First-principles data

Crystal, Space group, System, Method, Remark, Result
O vacancy that has trapped two H in amorphous In–Ga–Zn oxide of composition In:Ga:Zn = 3:2:1, -, -, HSE, a learned potential made the glass; not checked against measurements; in r2SCAN it would probably ionise first at some sites, "SD over sites of the lowest one-hop barrier, H moving among the metal atoms, q = 0 0.33 eV; standard deviation across sites of the minimum single-step activation energy for 2 M–H → M–H + OH (M = metal, q = 0) 0.50 eV"
the aqueous cleavage of the Si-N bond of Si(NH2)3-N(CH3)2 (a cluster model of SiCN) by HF with H3O⁺, -, "3 further explicit waters, etchant at 1 mol/L, its parts already together, associative path", LC-ωPBE-D3(BJ)/SMD//B3LYP-D4, "this method missed its lab check; the change with temperature is unreliable; probably overstates the barrier, as another protonated group would leave first; ωB97M-V's Si-N barriers are far below those from measured etch rates", log10 of the Eyring rate constant per bond (s⁻¹) at 80 °C and 1 M preassociated etchant 6.0
asymmetric 48.2° grain boundary (5 -7 1)/(-1 -1 1) (Σ15) in L12 Al3Sc, -, -, PBEsol + Landauer transport, the same calculation in r2SCAN missed its lab check on pure metals' clean boundaries, resistance–area product (RA) 1.97 fΩ m²; average probability that an electron coming from the (5 -7 1) grain is reflected 53.3 %; average probability that an electron coming from the (-1 -1 1) grain is reflected 51.3 %; Landauer conductance per unit cross-sectional area 0.2658 ×10¹⁵ S/m²
formation of the SiCl⁺/O⁻ ion pair in electron collisions with free SiOCl molecules, -, -, B2GP-PLYP-D3(BJ)//ωB97X-D3(BJ), not checked against measurements, thermodynamic energy threshold E_thr at 0 K 11.50 eV
the gas-phase reaction Ir(iPr-amd)(C2H4)2 → Ir(C2H4)2 + iPr-amd, -, "iPr-amd: N,N'-diisopropylacetamidinato", PBE0-D3(BJ), -, smallest Ir-N interatomic distance to the leaving ligand in the reactant 2.077 angstrom; largest Ir-N separation between the centre and the leaving ligand in the reactant 2.090 angstrom; sum of Wiberg-Mayer bond orders to the leaving ligand 0.87; q_Bader(leaving ligand) in the reactant -0.42 e; De to unrelaxed fragments 520 kJ/mol
"amorphous HfO2 with 6.7 OH per square nanometre, following O-H* + MoO2Cl2 → O-MoO2Cl* + HCl", -, "reaction MoO2Cl* + H2 → MoHOCl(OH)*, A = 1.19 nm², P = 10 Pa", transition-state theory on rev-vdW-DF2//r2SCAN+rVV10, "not checked against measurements; a lower path may exist; one patch of a glass that a learned potential made; the product can fall back, so it assumes a further step that takes 1 s; with estimated vibrations", "log10 of the net turnover frequency in s⁻¹ at 150 °C, neglecting competing reactions -16.9; log10 of the net turnover frequency in s⁻¹ at 250 °C, neglecting competing reactions -15.9; log10 of the net turnover frequency in s⁻¹ at 350 °C, neglecting competing reactions -15.2; log10 of the net turnover frequency in s⁻¹ at 450 °C, neglecting competing reactions -14.8"
adsorbed NH layer on Mo–N-terminated β-phase Mo2N(001), -, 1.08 nm² surface supercell, RPBE//rev-vdW-DF2, not checked against measurements, "average formation energy per adsorbate at a coverage of 0.9 nm⁻², relative to gas-phase NH3 and H2 -0.29 eV; average formation energy per adsorbate at a coverage of 3.7 nm⁻², relative to gas-phase NH3 and H2 -0.10 eV; average formation energy per adsorbate at a coverage of 5.6 nm⁻², relative to gas-phase NH3 and H2 0.23 eV; average formation energy per adsorbate at a coverage of 6.5 nm⁻², relative to gas-phase NH3 and H2 0.30 eV; average formation energy per adsorbate at a coverage of 16.7 nm⁻², relative to gas-phase NH3 and H2 1.07 eV"
the reaction AlH3F* → AlH2F* + H* on Al-terminated Al3Ti(110), -, -, rev-vdW-DF2, this method puts whole depositions too far uphill, "reaction energy E_rxn, non-interacting separate adsorbates -0.10 eV"
the gas-phase ion-pair formation e⁻ + ZrCl3(OMe) → ZrCl3⁻ + OCH3⁺ (rearranged) + e⁻, -, -, CCSD(T)//ωB97X-D3(BJ), not checked against measurements; a ground state's spin is unsure, thermodynamic energy threshold E_thr at 0 K 10.81 eV
non-crystalline In–Ga–Zn oxide with [In]:[Ga]:[Zn] = 2:1:2, -, "Zn atom (bonded to 4 O; 3.89 Å from the defect) at an O vacancy (charge 0; the missing O was bonded to 3 In; nearest metals In at 1.8 Å, In at 1.9 Å, In at 2.5 Å, In at 3.2 Å and Zn at 3.5 Å)", r²SCAN, not checked against measurements; a learned potential made the glass; with the core hole its sign may differ, "initial-state Zn 1s core-level shift (CLS) from the mean Zn binding energy in the defect-free film -0.16 eV; Zn 1s binding energy shift without final-state effects, relative to the same atom in the absence of the defect -0.01 eV"
clean W(110) surface, -, "reaction HfCl4 → HfCl3* + Cl* at a full inhibitor layer of benzaldehyde (bound by benzaldehyde → C7H5O* + ½ H2; 2.0 per nm²), less one molecule per cell,, A = 1.48 nm², P = 10 Pa", transition-state theory on optB88-vdW//r2SCAN+rVV10, "not checked against measurements; the product can fall back, so it assumes a further step that takes 1 s; with estimated vibrations", "log10 of the net turnover frequency in s⁻¹ at 150 °C, neglecting competing reactions -0.6; log10 of the net turnover frequency in s⁻¹ at 250 °C, neglecting competing reactions -0.4; log10 of the net turnover frequency in s⁻¹ at 350 °C, neglecting competing reactions -0.2"
Si3N4, -, "N primary knock-on atom (PKA), β-Si3N4 structure, on a threefold axis, bonded to 3 Si, 182-atom cell at 0 K, kicked along [-0.73 0.22 0.51 1], 40° from pointing at a bonded neighbour, on a line that passes 0.4 Å from the Si atom 4.3 Å ahead", r2SCAN molecular dynamics, not checked against measurements, minimum recoil energy to leave any persistent lattice defect 15.0 eV; displacement threshold energy Ed for creating a Frenkel pair of any atom 31.1 eV
amorphous InGaZnO4 of low density (4.75 g/cm³), -, "Ga atom (neighbours O at 1.85, 1.86, 2.02 and 2.09 Å; H at 1.72 Å; nearest metal Zn at 2.91 Å; 1.72 Å from the defect) at interstitial H (charge -1; as H on metal; nearest metals Ga at 1.7 Å, Zn at 1.7 Å, Zn at 3.4 Å, In at 3.6 Å and Zn at 3.6 Å)", r2SCAN ΔSCF, "not checked against measurements; a learned potential made the glass; usually not the lowest form at this charge; without the cell's charged background, about 0.2 eV higher per unit of positive charge", Ga 2p core-level binding energy shift relative to the Ga average in the defect-free film -0.51 eV
otherwise H-saturated Si(001)(2×1), -, "reaction H2O(g) → OH* + H* (dissociative adsorption; OH goes to the Si atom and H to the Ge atom) at the two atoms of one dimer (bare Si and bare Ge), surface cell area 2.36 nm²", r2SCAN+rVV10, this method missed its lab check on barriers, activation energy with respect to the adsorbed reactant 0.33 eV; transition state energy with respect to the isolated reactants -0.47 eV; barrier for the reverse reaction 1.97 eV
clean (110)-oriented RuAl surface, -, "C atom (in C8H10O2Ru; bonded to O and Ru, and to 2 Ru and Al of the surface; one of 2 alike) of reacted tricarbonyl(2,3-dimethylbutadiene)ruthenium (split into C8H10O2Ru (on Al and Ru) and CO (on Ru)), surface coverage 1.00 nm⁻²", PBEsol ΔSCF on r2SCAN+rVV10 geometries, not checked against measurements; other products may be lower, "C 1s core-level shift (CLS), vacuum-referenced by adding the adsorbate-free surface's work function, from the C with bonded neighbors O and Ru in gaseous Ru(dmbd)(CO)3 -2.80 eV"
amorphous SiO2 with 4.1 OH/nm², -, "reaction [C2H3O2]* + Hf(MeCp)2Me(OMe) → Me* + [C2H3O2]Hf(MeCp)2(OMe) (Hf(MeCp)2Me(OMe) = methoxo(methyl)bis(methylcyclopentadienyl)hafnium) at a full inhibitor layer of acetic acid (bound by AcOH + OH* → C2H3O2* + H2O; 3.4 per nm²), A = 1.45 nm², P = 10 Pa", transition-state theory on r2SCAN+rVV10, not checked against measurements; an unconfirmed saddle; one patch of a glass that a learned potential made; the slab has a lower form; with estimated vibrations, log10 of the prefactor of the reaction from the adsorbed state in s⁻¹ at 250 °C 11.7; log10 of the rate constant from the adsorbed state in s⁻¹ at 250 °C -6.0
Ca-alloyed rock-salt MgO containing 4 Ca in place of Mg per 16 formula units, -, "SQS, no configurational averaging, zero stress, space group: P1, pseudocubic axes: a ≤ b ≤ c", PBEsol on r2SCAN+rVV10 geometries, not checked against measurements, average BEC of O along a -2.09 e; average O Born charge Z* parallel to b -2.09 e; mean cc component of the Born effective charge tensor of O -2.11 e
surface reaction CH3NC(CH3)(O)NCH3* + O* ⟶ CH3NC(CH3)(O)NCH2* + OH* on the Co(0001) slab, -, -, r2SCAN+rVV10//rev-vdW-DF2, the same calculation in rev-vdW-DF2 missed its lab check, E_act vs. separately adsorbed reactants 1.13 eV
gaseous AlOF⁺, -, "doublet, cation of: fluorooxoaluminium", ωB97X-D3(BJ), -, Al–O separation 1.701 angstrom; Al–F separation 1.594 angstrom; F–Al–O interatomic angle 180 degrees
Pca2_1 Hf0.5Zr0.5O2(001) ferroelectric capacitor with Rh(001) electrodes under short-circuit boundary conditions, -, "monodomain ordered-alloy ferroelectric 8 cation layers thick, fcc Rh constrained to its in-plane lattice, abrupt interfaces, polarization with respect to Fm-3m fluorite", LDA on r2SCAN+rVV10 geometries, not checked against measurements; the electrode is strained by up to 6.2%; an electrode reconstructed, Ez in the film (+z along the out-of-plane polarization) 2.1 MV/cm
the gas-phase reaction C2H2 → CHC + H, -, -, r2SCAN+rVV10//PBE0-D3(BJ), -, molar reaction enthalpy at 298 K 544.0 kJ/mol
HfZrO4, Pc, "N on O's site, polar orthorhombic phase, Hf and Zr in alternate (001) planes, charge +2, spin 1/2, on the O site with 2 Hf and 1 Zr at a mean 2.11 Å, about C1 symmetry, nucleus: Zr with 6 O at 2.05 to 2.23 Å and 1 N at 2.22 Å, 2.22 Å from the atom with the most spin", DD-PBE0 on HSE06 geometries, -, ⁹¹Zr quadrupole coupling constant CQ 24.9 MHz; spin density integrated over the atom's Voronoi cell -0.008 electrons
reaction of [Sn(OH)4(H2O)2] with C6H8O7 in water to give [Sn(C6H6O7)(OH)2(H2O)2] and 2 H2O, -, "ligand, in any protonation state: citrate", ωB97M-V/C-PCM//B3LYP-D4 with no outer waters, "not checked against measurements, and ωB97M-V/SMD's mean absolute error on binding constants is 8.1 log units", base-10 logarithm of the equilibrium constant at 25 °C 7.0
gas-phase dissociative ionization e⁻ + Mn(MeCp)(CO)3 → Mn(CO)3 + MeCp⁺ + 2 e⁻, -, -, r2SCAN-D4//ωB97X-D3(BJ), the double hybrid and the other functionals disagree; a ground state's spin is unsure, thermodynamic energy threshold E_thr at 0 K 12.65 eV